Calculated properties

Ti2Cu3 (space group I4/mmm, #139) was studied in DFT-PBEsol, where its average DOS within approximately ±0.2 eV of the Fermi level equals 0.918 states/eV per atom, its spin polarisation of the electronic states near the Fermi level equals -3.75 % and its highest spin magnetic moment among all atomic sites equals 0.263 μB.
Within DFT-r2SCAN, Hf2CTe (space group P6_3/mmc, #194) is found to have a ρ of 11.79 g/cm3, an average nearest-neighbour interatomic distance of 2.481 Å, a cell parameter a of 3.515 Å, a lattice parameter c of 13.07 Å and a ⟨d_NN⟩ (Te site, 6-fold coordination) of 2.939 Å.
Within r²SCAN+D3(BJ), ordered Cs0.5Rb1.5PBr5 (space group Pmm2, #25) (at 1.5 gigapascals) is found to have a hole effective mass (harmonic mean over directions) of 1.418 m₀.
Y6Cu6InGe2 (space group C2/m, #12) was studied in DFT-r2SCAN, where its average volume per atom equals 20.2 Å3/atom.
Cu5PtNi2 (space group I4/mmm, #139) was studied in DFT-HSE06, where its compression modulus equals 166 GPa.
In2PdHg2Cl8 (space group C2/m) was studied in rVV10, where its compression modulus equals 21 GPa.
HAlSeO5 (space group C2/c) was studied in mBJ (remark: doubtful), where its hole effective mass (harmonic mean over directions) equals 3.711 m₀.
Sr4Zn3Si (space group Pmm2, #25) was studied in DFT-r2SCAN, where its average DOS within approximately ±0.2 eV of the Fermi level equals 0.682 states/eV per atom.